[r²SCAN+rVV10] single W atom on freestanding 1H-WSe2 monolayer with two adjacent Se column vacancies (four Se atoms missing), at the saddle point for penetration through the sheet: perpendicular distance from the mid-plane of the sheet = 0.60 angstrom, Bader charge of W = 0.20 e, Hirshfeld magnetic moment of W = 0.00 μB, total magnetic moment = 0 μB, d(W-W)_min = 2.38 angstrom, shortest W–Se distance d_min = 2.66 angstrom
[r²SCAN+rVV10] single Ga atom on free-standing ML 1H-MoS2 with one empty S column, at its final position after adsorption (remark: this method missed its lab check): perpendicular distance from the mid-plane of the sheet = 2.73 angstrom
[r²SCAN+rVV10] one Ni atom on free-standing monolayer 1H-WS2 with one W vacancy, where it lands (remark: this method missed its lab check): perpendicular distance from the mid-plane of the sheet = 0.21 angstrom
[r²SCAN+rVV10] isolated Ru atom on suspended defect-free single-layer 2H-MoS2, strained 4% biaxially in tension, in its most strongly bound position: perpendicular distance from the mid-plane of the sheet = 1.31 angstrom, Bader charge of Ru = 0.22 e, Hirshfeld magnetic moment of Ru = 0.00 μB, total magnetic moment = 0 μB, shortest Ru–Mo distance d_min = 2.15 angstrom, shortest Ru–S distance d_min = 2.26 angstrom
[r²SCAN+rVV10] one Ir atom on free-standing graphene with a single C vacancy, at 6% biaxial tension, at the transition state for passing through: perpendicular distance from the mid-plane of the sheet = 0.00 angstrom, Bader charge of Ir = 0.45 e, shortest Ir–C distance d_min = 1.84 angstrom, sheet deformation energy = 0.36 eV
[r²SCAN+rVV10] single Sb atom on free-standing ML 1H-WS2 with one empty S column, at its final position after adsorption (remark: this method missed its lab check): perpendicular distance from the mid-plane of the sheet = 2.22 angstrom
[rev-vdW-DF2] one Al atom on free-standing pristine monolayer 1H-NbS2, where it lands (remark: the same calculation in r2SCAN+rVV10 missed its lab check): perpendicular distance from the mid-plane of the sheet = 2.90 angstrom
[r²SCAN+rVV10] single Cu atom on freestanding 1H-MoS2 monolayer with two adjacent S column vacancies (four S atoms missing), at its final position after adsorption (remark: this method missed its lab check): perpendicular distance from the mid-plane of the sheet = 1.86 angstrom
[r²SCAN+rVV10] one Al atom on free-standing graphene with a Stone-Wales defect, at the transition state for passing through: perpendicular distance from the mid-plane of the sheet = 1.17 angstrom, Bader charge of Al = 1.95 e, Hirshfeld magnetic moment of Al = 0.01 μB, total magnetic moment = 1 μB, shortest Al–C distance d_min = 1.95 angstrom, sheet deformation energy = 8.06 eV
[r²SCAN+rVV10] free-standing defect-free graphene with one Ag adatom, at 4% biaxial tensile strain, at the saddle point for penetration through the sheet: perpendicular distance from the mid-plane of the sheet = 0.51 angstrom, Bader charge of Ag = 0.58 e, Hirshfeld magnetic moment of Ag = 0.10 μB, total magnetic moment = 1 μB, shortest Ag–C distance d_min = 2.03 angstrom, sheet deformation energy = 12.35 eV
[rev-vdW-DF2] one Pd atom on free-standing monolayer 1H-TaS2 with one Ta vacancy, where it lands (remark: the same calculation in r2SCAN+rVV10 missed its lab check): perpendicular distance from the mid-plane of the sheet = 1.55 angstrom
[r²SCAN+rVV10] one manganese atom on an unsupported 1T-HfS2 monolayer with two sulfur vacancies, one on each side, at the closest possible distance, at its final position after adsorption (remark: this method missed its lab check): perpendicular distance from the mid-plane of the sheet = 1.65 angstrom